Calculated properties

reaction Al(N(CH3)2)(iPr-amd)* → Al(iPr-amd)* + N(CH3)2* on Al-terminated Ni2Al3(10-11), iPr-amd: N,N'-diisopropylacetamidinate by RPBE//rev-vdW-DF2 (remark: this method puts whole depositions too far uphill) -> reaction energy relative to isolated adsorbed species, without coadsorbate interactions -0.10 eV
formation of NH2* and H* from NH3* on the Mo(110) slab with EtCp preadsorbed at a surface density of 2.3 nm⁻², 1.75 nm² cell by RPBE//rev-vdW-DF2 (remark: not checked against measurements) -> reaction energy relative to isolated adsorbed species, without coadsorbate interactions -0.63 eV
the reaction CCCHCHCHCC* → CCHCHCHCC* + C* on Rh(100) by optB88-vdW//rev-vdW-DF2 (remark: not checked against measurements) -> reaction energy relative to isolated adsorbed species, without coadsorbate interactions -0.46 eV
the reaction Al(C2H5)Cl2* → Al(C2H5)Cl* + Cl* on Al/Cu-terminated θ-CuAl2(101) by rev-vdW-DF2 (remark: this method puts whole depositions too far uphill) -> reaction energy relative to isolated adsorbed species, without coadsorbate interactions 0.06 eV